Calculated properties

YInAlSb3 [I4mm, #107] was studied in PET-OMAD-S (machine-learned potential), where its lowest optical phonon at the zone centre (negative if imaginary) equals -45.65 cm⁻¹.
W3GeSi5 [Cm, #8] was studied in PET-OMat-S (machine-learned potential), where its lowest optical phonon at the zone centre (negative if imaginary) equals 114.3 cm⁻¹.